Calculated properties

compound  space group  case  theory  formation enthalpy [eV/atom]  lab value
InAsO4  P3121  -  hybrid DFT (HSE06)  -1.4  InAsO4 (phase not stated): formation enthalpy -233.8 kcal/mol, or -1.69 eV/atom (298 K)
PbHg2S2O6F8  P-3  -  HSE06+D3  -1.5  -
TaCo  Cmcm  -  DFT (r2SCAN)  -0.1  -
AgAlSiO4  P63  -  hybrid DFT (HSE06)  -2.4  -
GeNb2Te4  P21/c  -  r2SCAN+rVV10  -0.5  -
In2Zr8N9  P-6m2  -  DFT (r2SCAN)  -1.6  -
Pt6Al3Ge2Si  P21  -  DFT (r2SCAN)  -0.7  -
TaFeAl  Imma  -  DFT (r2SCAN)  -0.3  -
Tc3Ge  P63/mmc  -  DFT (r2SCAN)  0.1  -
Li7Ag32InO2F38  P-4  spin-restricted  DFT (r2SCAN)  -1.5  -
CoNiPt2  P4/mmm  -  DFT (r2SCAN)  -0.1  -
Sc13Ge16  Cmcm  -  DFT (r2SCAN)  -0.8  -
TlPaO3  Fd-3m  -  DFT (r2SCAN)  -2.9  -
CsPaO3  Fd-3m  -  DFT (r2SCAN)  -3.3  -
CdSb2O6  P2  -  r2SCAN+rVV10  -1.6  -
Y2(CN2)3  C2/m  -  DFT (r2SCAN)  -0.9  -
ThRu3  P63/mmc  -  DFT (r2SCAN)  0.0  -
Bi2OF4  C2/c  -  r2SCAN+rVV10  -2.4  -
Th3N4  R-3m  -  r2SCAN+rVV10  -1.9  formation enthalpy -309.5 kcal/mol (298 K)
SrBi12Sc10HfO36  P1  -  r2SCANh  -2.5  -
CsThAu2Sb2  P63/mmc  -  DFT (r2SCAN)  -0.8  -
CuGeO3  Pmma  -  hybrid DFT (HSE06)  -1.3  -
KC6  P63/mmc  -  DFT (r2SCAN)  0.0  -
Li2Zr7N10  C2/m  -  DFT (r2SCAN)  -1.7  -
In2TeSe4  I4/m  -  r2SCAN+rVV10  -0.5  -
CaSe  R-3m  -  DFT (r2SCAN)  -2.3  CaSe (B1, Fm-3m): formation enthalpy -368.2 kJ/mol (298.15 K)
Nb3Ir5  I4/mmm  -  BEEF-vdW  -0.6  -
La2Ni3PdSb4  P4/nmm  -  DFT (r2SCAN)  -0.8  -
Ca2Ir3Ge5  C2/c  -  DFT (r2SCAN)  -0.6  -
3R-CuRhO2  -  -  r2SCAN+U  -0.9  -
Ge23MoN32  R-3m  -  r2SCANh  0.0  -
Al2GeO5  Pnma  -  DFT (r2SCAN)  -2.7  -